DFT results

Compound	Case	Theory	Remark	Isotropic ⁷⁷Se hyperfine coupling a [MHz]	Axial ⁷⁷Se hyperfine coupling b (A∥ = a + 2b) [MHz]
corundum (Al2O3)	selenium on the oxygen site (Se_O), charge +1, spin 1/2, about C2 symmetry, nucleus: Se with 4 Al at 2.18 to 2.33 Å, part of the defect and with the most spin	r²SCAN on HSE06 geometries	this charge is never the stable one; the isotropic part lacks core polarization; in a test radical the isotropic part was over 25% off the all-electron value	75.5	370